Crystal, Space group, Case, Method, Result
SSe4Sn2Te3Ti2, "P1, #1", "[010], [001] shear strain component = +1.2%", optPBE-vdW, strain energy 0.144 meV atom⁻¹; tangential stress 0.119 GPa
N2OSi2, "Cmc21, #36", "[001] axis strained by -1.5%, remaining dimensions unchanged", r2SCAN, strain energy 3.107 meV atom⁻¹; uniaxial stress σ (positive in tension) -5.153 GPa
InGaPAs, R3m, "-4.5% biaxial strain in the (0001) plane, other dimensions held", MS-B86bl, strain energy 50.79 meV atom⁻¹; average in-plane stress (tensile positive) -8.242 GPa
tetragonal perovskite HfO3Sr, -, +4.5% isotropic strain within the (100) plane, r2SCAN, strain energy 54.38 meV atom⁻¹; average in-plane stress (tensile positive) 13.14 GPa